DFT results

Q: What does RPBE//rev-vdW-DF2 give for NH₃* + O* -> NH₂* + OH* on Co/Si-terminated CoSi₂ (110) (remark: not checked against measurements)?
A: The reaction energy for separately adsorbed reactants and products is 0.44 eV.

Q: What does r2SCAN on r2SCAN+rVV10 geometries give for a Mo atom (bonded to 5 Cl, and to 4 Co of the surface) of intact adsorbed MoCl5 on bare Co(0001) (coverage 1.19 per nm²) (remark: at best metastable, as a reacted form is lower)?
A: The ground-state partial charge on Mo from Bader analysis is 1.42 e and the ground-state local spin moment of Mo is -2.04 Bohr magnetons.

Q: What does r2SCAN+rVV10 give for a C atom (bonded to 3 H and In; one of 3 alike) of intact adsorbed InMe3 on α-quartz SiO2(0001) with 9.7 geminal silanols per nm² (coverage 0.70 per nm²)?
A: The carbon–hydrogen bond length is 1.09 angstrom, the carbon–indium bond length is 2.18 angstrom and the height above the topmost non-hydrogen atom of the adsorbate-free surface is 2.0 angstrom.

Q: What does DFT-PBEsol give for Gd-doped wurtzite Ga₀.₇₅Sc₀.₂₅N with Gd on 12.5% of cation sites (stress-free, one quasi-random Ga30Sc12Gd6N48 cell) (remark: not checked against measurements)?
A: The stiffened longitudinal acoustic velocity along c is 6.23 km/s.

Q: What does a collision-limit estimate on PBE0-D3(BJ) give for the gas-phase reaction CoCl2(tmeda) → CoCl(tmeda) + Cl (tmeda: tetramethylethylenediamine) (remark: not checked against measurements)?
A: The common logarithm of an upper bound on the high-pressure-limit rate constant in s⁻¹ at 200 °C is -29.6, the common logarithm of an upper bound on the high-pressure-limit rate constant in s⁻¹ at 300 °C is -21.4 and the common logarithm of an upper bound on the high-pressure-limit rate constant in s⁻¹ at 400 °C is -15.7.

Task: estimate the DFT-r2SCAN result for an oxygen interstitial defect (Oᵢ) in cubic aluminum (Fm3̄m, cubic) (108-site supercell).
Answer: O Bader charge -1.86 e, d_min(O-Al) 1.87 angstrom, nearest-neighbour coordination of oxygen 4, relaxation volume 8.4 Å³ and hydrostatic component of the elastic dipole, Tr(P)/3 4.9 eV

Task: estimate the CCSD(T)//ωB97X-D3(BJ) result for the gas-phase ion-pair dissociation e⁻ + IrOI → IrI⁺ + O⁻ + e⁻ (remark: not checked against measurements; some of this molecule's thresholds have a large triples correction; a ground state's spin is unsure).
Answer: E_th (thermochemical, 0 K) 12.14 eV

Task: estimate the PBE0-D3(BJ) result for the gas-phase reaction Sn(NEt2)4 + H2O → Sn(NEt2)3(OH) + HNEt2.
Answer: modulus of the imaginary harmonic frequency of the transition structure 966 cm-1, breaking O-H bond length in the transition state 1.198 angstrom, breaking Sn-N bond length in the transition state 2.179 angstrom, transition-state N-H bond length (bond being formed) 1.289 angstrom and transition-state Sn-O bond length (bond being formed) 2.377 angstrom

Task: estimate the RPBE//rev-vdW-DF2 result for CH₂CH on δ-Ni₂Si(100), Ni-terminated, in the b < a < c axis setting (remark: the same calculation in rev-vdW-DF2 missed its lab check).
Answer: formation energy (reference species: CH₄(g), H₂(g)) 2.46 eV

Q: What does DFT (LDA) give for Hf₀.₅Zr₀.₅O₂ in the polar orthorhombic (Pca2₁) phase with anion-site N (6.25%) and compensating vacancies on 3.12% of the O sites (stress-free, one quasi-random Hf16Zr16O58N4 cell, lowest unconstrained path found for polarization reversal in 32 formula units) (remark: not checked against measurements)?
A: The energy barrier for polarization reversal is 46.8 meV per formula unit.

Q: What does DFT-PBEsol give for W self-diffusion along the Σ3 (110) twist grain boundary in bcc W (remark: the same calculation in r2SCAN missed its lab check)?
A: The Q = E_f + E_m along [11̄2] (E_f = 0 if no defect must form) is 4.51 eV, the Q = E_f + E_m along [11̄1̄] (E_f = 0 if no defect must form) is 4.33 eV and the activation energy in the easiest direction minus the bulk value is -0.82 eV.

Q: What does r2SCAN+rVV10 give for a polar tetragonal (P4mm) PbTiO₃(001) slab between the (001) faces of two short-circuited iridium electrodes (17 cation planes thick, ending in TiO2, fcc Ir strained to fit the film, abrupt single-domain model) (remark: not checked against measurements; carriers spilled into the film in r2SCAN+rVV10, so barriers and fields reflect a pinned band edge, not the interface)?
A: The out-of-plane polarization at the film center normalized to the bulk value is 84 %.

Task: estimate the PBE0-D3(BJ) on r2SCAN+rVV10 geometries result for the reaction Si-O + H2O → Si-OH + H-O of one molecule with one Si-O bond in carbon-doped oxide (SiCOH) with one CH3 for every three Si (amorphous Si₃₀C₁₀O₅₅H₃₀ model) (at one 1.6 Å bond picked as typical, with the attacked Si bonded to 4 O, and the leaving O to 2 Si at an angle of 164° to the bond) (remark: barely checked against measurements; the glass is a bond-switching model; probably about 0.2 eV too low, to judge by coupled cluster on molecules; a higher saddle may lie on the way).
Answer: transition-state energy relative to the gas-phase molecule and pristine glass 1.65 eV and ΔE‡ relative to the molecule's lowest minimum beside the bond 1.95 eV

Q: What does PBEsol + Landauer transport give for the Σ9 (111)/(-1-15)[1-10] asymmetric tilt grain boundary in L12 Al3Sc (remark: the same calculation in r2SCAN missed its lab check on pure metals' clean boundaries)?
A: The RA product is 1.97 fΩ m², the R̄ (incident from (111) grain) is 51.1 %, the R̄ (incident from (1̄1̄5) grain) is 54.0 % and the area-normalized Landauer conductance is 0.2672 ×10¹⁵ S/m².

Task: estimate the rev-vdW-DF2//r2SCAN+rVV10 result for the reaction AsH3(g) → AsH2* + H* (dissociative adsorption) at the two atoms of one dimer (bare Ge and bare Ge) on hydrogen-passivated (2×1) reconstruction of the silicon (001) surface, outside the reaction site (2.36 nm² cell) (remark: r2SCAN+rVV10 missed its lab check on barriers).
Answer: ΔE‡ (from the adsorbed state) 0.64 eV, energy of the transition state above the separated reactants 0.00 eV and reverse barrier 1.72 eV

Q: What does TASK give for interstitial O near the a-SiO₂/a-InGaZnO₄ interface (3.0 Å into the amorphous InGaZnO4 from interface 2, bonded to 1 In + 1 O at charge +1, bonded to 3 In at charge -2) (remark: one site in one model; includes a wider rearrangement of the stack; the same calculation in HSE06 missed its lab check)?
A: The effective correlation energy U for defect charge q = 0 is 1.56 eV.

Q: What does r2SCAN ΔSCF on r2SCAN+rVV10 geometries give for a C atom (bonded to 3 H and C) of intact adsorbed BuNH2 on pristine Mo(110) (coverage 0.89 per nm²) (remark: not checked against measurements)?
A: The initial-state part of the C 1s shift (relative to C bonded to 3 H and C in gaseous BuNH2, after adding the adsorbate-free surface's work function) is 0.96 eV.

Task: estimate the B2GP-PLYP-D3(BJ)//ωB97X-D3(BJ) result for gaseous Ta(NtBu)(OH)2 (name: (tert-butylimido)dihydroxotantalum) (remark: not checked against measurements).
Answer: vertical ionisation energy (VIE) 7.33 eV, AIE 6.78 eV, EA (vertical) 0.79 eV, adiabatic electron affinity 0.89 eV and negative-ion vertical detachment energy 0.95 eV

Q: What does DFT-r2SCAN give for F on O's site next to a vacancy of Si in Si2N2O (Cmc21) (in its lowest form at each charge) (remark: the supercell may bias an open shell's anisotropy; not checked against measurements)?
A: The rate of change of the formation energy with equibiaxial tensile strain in (001), charge -2, Fermi level at the top of the valence band is -190 meV/% and the formation energy strain slope, uniaxial tension ∥ [100], q = -2, E_F − E_VBM = 0 is -87 meV/%.

Q: What does LAK on r2SCAN geometries give for an O atom (bonded to 1 Ga and 2 Zn; 3.07 Å from the defect) at an O vacancy (charge 0; the missing O was bonded to 1 Ga and 3 Zn; nearest metals Ga at 1.6 Å, Zn at 1.7 Å, Zn at 2.5 Å, Zn at 2.6 Å and Zn at 3.7 Å) in underdense amorphous InGaZnO₄ of density 5.24 g/cm³ (remark: such values missed their lab check; a learned potential made the glass)?
A: The C_Q (e²qQ/h) of ¹⁷O is 5.02 MHz.

Task: estimate the RPBE//rev-vdW-DF2 result for CNH₂ on Al/Co-terminated CoAl(110) (remark: the same calculation in rev-vdW-DF2 missed its lab check).
Answer: formation energy relative to CH₄(g), NH₃(g) and H₂(g) 1.25 eV

Q: What does DD-PBE0 give for O-vacancy defect in a-In-Ga-Zn-O of metal composition In:Ga:Zn = 4:1:1 (atomic) (174-atom sample no. 6) (remark: a learned potential made the glass; not checked against measurements)?
A: The CTL (+2/0) depth from the CBM, most stable site at each charge is -0.06 eV.

Task: estimate the CCSD(T)//ωB97X-D3(BJ) result for the gas-phase dissociative electron attachment e⁻ + MoCl(NCMe) → MoCl⁻ + MeCN (NCMe: acetonitrile) (remark: not checked against measurements; a ground state's spin is unsure).
Answer: E_th (thermochemical, 0 K) 0.19 eV

Task: estimate the ωB97M-V//ωB97X-D3(BJ) result for the gas-phase dissociative ionization e⁻ + GaMe(nPr) → Ga(nPr)⁺ + CH3 + 2 e⁻ (remark: not checked against measurements).
Answer: E_th (thermochemical, 0 K) 8.71 eV

Task: estimate the DFT-r2SCAN result for a Zn atom (bonded to 4 O; 2.68 Å from the defect) at interstitial H (charge +1; as a hydroxyl; nearest metals Ga at 2.3 Å, Ga at 2.3 Å, Zn at 2.7 Å, In at 2.8 Å and Zn at 3.0 Å) in amorphous In-Ga-Zn oxide (In:Ga:Zn = 2:1:2) (remark: such values missed their lab check; a learned potential made the glass).
Answer: C_Q (e²qQ/h) of ⁶⁷Zn 21.2 MHz and EFG tensor asymmetry 0.24

Q: What does harmonic transition-state theory on rev-vdW-DF2 give for the H-transfer step from adsorbed CNH to the Ru(101̄5) surface, CNH* → CN* + H* (remark: this method missed its lab check on barriers)?
A: The base-10 logarithm of the forward reaction rate constant in s⁻¹ at 200 °C is 2.9, the base-10 logarithm of the forward reaction rate constant in s⁻¹ at 300 °C is 4.8, the base-10 logarithm of the forward reaction rate constant in s⁻¹ at 400 °C is 6.1 and the log10 of the reverse rate coefficient in s⁻¹ per surface site at 300 °C, for unit coverages of the reacting species is 1.5.

Task: estimate the RPBE//rev-vdW-DF2 result for the orthorhombic titanium monosilicide(011) surface (Pnma, orthorhombic) (outer planes as cut: Si2/Si2/Ti2/Ti2 at depths of 0.0/0.6/1.4/2.1 Å, axes: 6.5 × 3.6 × 5.0 Å) (remark: not checked against measurements).
Answer: work function 4.91 eV

Task: estimate the DFT-PBEsol result for polar orthorhombic (Pca21) HfO2 with Dy on 6.25% of the cation sites and compensating vacancies on 1.56% of the O sites (stress-free, one quasi-random Hf30Dy2O63 cell) (remark: not checked against measurements).
Answer: lattice parameter a 5.243 angstrom, unit-cell edge b 5.034 angstrom and lattice constant c 5.071 angstrom

Q: What does DFT-r2SCAN give for a Zn atom (bonded to 4 O; 2.61 Å from the defect) at interstitial H (charge +1; as a hydroxyl; nearest metals Zn at 2.4 Å, Zn at 2.6 Å, Zn at 2.6 Å, Zn at 2.6 Å and Zn at 2.7 Å) in amorphous Ga-Zn oxide (Ga:Zn = 1:5) (remark: not checked against measurements; a learned potential made the glass; without the cell's charged background, about 0.2 eV higher per unit of positive charge; with the core hole its sign may differ)?
A: The Zn 1s binding energy shift in the initial-state approximation, relative to the Zn mean in the pristine film is 0.42 eV and the initial-state Zn 1s core-level shift (CLS) from the same atom's binding energy in the pristine structure is 0.30 eV.

Task: estimate the a collision-limit estimate on ωB97M(2)//PBE0-D3(BJ) result for the gas-phase reaction SnCl3(NiPr2) → SnCl3 + NiPr2 (remark: not checked against measurements).
Answer: common logarithm of an upper bound on the high-pressure-limit rate constant in s⁻¹ at 200 °C -8.5, common logarithm of an upper bound on the high-pressure-limit rate constant in s⁻¹ at 300 °C -3.5 and common logarithm of an upper bound on the high-pressure-limit rate constant in s⁻¹ at 400 °C 0.0

Q: What does DFT-r2SCAN give for an O atom (bonded to 2 Ga and 2 Zn; 3.75 Å from the defect) at interstitial H (charge +1; as a hydroxyl; nearest metals Ga at 2.4 Å, Ga at 2.4 Å, Ga at 2.7 Å, Ga at 2.8 Å and Ga at 3.2 Å) in amorphous oxide with a metal composition of In:Ga:Zn = 1:2:1 (remark: such values missed their lab check; a learned potential made the glass; includes a lasting rearrangement of the glass)?
A: The C_Q (e²qQ/h) of ¹⁷O is 4.00 MHz and the EFG tensor asymmetry is 0.62.

Task: estimate the PBEsol + Boltzmann transport with a constant mean free path result for Li3Al2 (R-3m) (r2SCAN structure) (remark: the same calculation in r2SCAN missed its lab check).
Answer: weak-field ordinary Hall coefficient at 295 K with the magnetic field along the a axis 2.40 ×10⁻¹⁰ m³/C, initial slope dρ_H/dB of the ordinary Hall resistivity at 295 K for B ∥ c (negative if electron-like) 6.50 ×10⁻¹⁰ m³/C and direction-averaged initial slope dρ_H/dB of the ordinary Hall resistivity at 295 K (negative if electron-like) 3.76 ×10⁻¹⁰ m³/C